Simulation summary

Interstitial boron in c-BN (charge 0, spin 1/2, about C2v symmetry, nucleus: B with 1 N at 1.28 Å and 2 B at 1.55 Å, part of the defect, 1.28 Å from the atom with the most spin) was studied in PBEsol on HSE06 geometries, where its isotropic ¹¹B hyperfine coupling a equals -29.2 MHz, its axial ¹¹B hyperfine coupling b (A∥ = a + 2b) equals 17.2 MHz, its quadrupole coupling eQVzz/h of ¹¹B equals 6.21 MHz and its net spin on the atom (in its Voronoi cell) equals 0.118 electrons.